Calculated properties

Calculations on the recoil ejection of CuBr from the surface of copper (111) (clean starting surface, added bromine coverage 6.1 nm⁻²) (kick along the outward normal to the group CuBr as a whole with ligands that it shared with its neighbours, which has 9 Cu-Cu and 2 Br-Cu bonds to the surface and whose Cu lies 2.03 Å below the highest atom, 0.66 nm² cell at 0 K, one trajectory after a recoil of 6.232 eV) with r2SCAN molecular dynamics yield a kinetic energy of the CuBr along the normal (at 20.69 fs) of 5.54 eV, a kinetic energy of the CuBr along the normal (at 36.86 fs) of 4.90 eV, a kinetic energy of the CuBr along the normal (at 59.95 fs) of 4.01 eV, a kinetic energy of the CuBr along the normal (at 81.25 fs) of 3.33 eV, a kinetic energy of the CuBr along the normal (at 106.4 fs) of 2.74 eV and a kinetic energy of the CuBr along the normal (at 131.56 fs) of 2.31 eV.